Simulation summary

When a primary Se recoil in tungsten(IV) selenide (2H phase, W coordination 3, 150 atoms, 0 K, r2SCAN+rVV10 a and c, recoil ~3° from the direction of one bond, toward the neighbour, 3° from the nearest bond, polar angle 46° from c, impact parameter 0.1 Å relative to the W atom 2.5 Å ahead, one trajectory, recoil energy 35.7 eV) is calculated with r2SCAN molecular dynamics, the E_kin of the PKA at 6.09 fs is 31.66 eV, the E_kin of the PKA at 8.71 fs is 25.05 eV, the E_kin of the PKA at 13.79 fs is 4.87 eV, the E_kin of the PKA at 20.2 fs is 2.77 eV, the E_kin of the PKA at 27.2 fs is 7.35 eV and the E_kin of the PKA at 42.1 fs is 7.61 eV. We ran r2SCAN molecular dynamics on a primary N recoil in boron nitride (hexagonal BN structure, atom with 3 B neighbours, 192 atoms at 0 K, lattice from r2SCAN+rVV10, recoil direction [-0.1 -0.52 0.62 1] (77° from a bond), passing 1.2 Å from the B atom 3.0 Å along the path, one run with a 24.8 eV recoil) and found that its E_kin of the PKA at 2.43 fs is 23.49 eV, its E_kin of the PKA at 3.66 fs is 22.09 eV, its E_kin of the PKA at 5.54 fs is 19.36 eV, its E_kin of the PKA at 8.2 fs is 15.08 eV, its E_kin of the PKA at 11.98 fs is 9.91 eV and its E_kin of the PKA at 17.67 fs is 4.76 eV. When a primary O recoil in indium gallium zinc oxide (layered Ga/Zn-ordered structure (b < a < c), PKA bonded to 3 In and 1 Zn, 182-atom supercell at 0 K, recoil about 3° off [100], 60° from aiming at a bonded neighbour, passing 0.9 Å from the In atom 3.9 Å ahead, one trajectory after a 14.3 eV recoil) is calculated with r2SCAN molecular dynamics, the E_kin of the PKA at 28.7 fs is 3.03 eV, the E_kin of the PKA at 42.06 fs is 1.37 eV, the E_kin of the PKA at 61.83 fs is 0.45 eV, the E_kin of the PKA at 95.12 fs is 0.05 eV, the E_kin of the PKA at 140.12 fs is 0.15 eV and the E_kin of the PKA at 207.62 fs is 0.34 eV.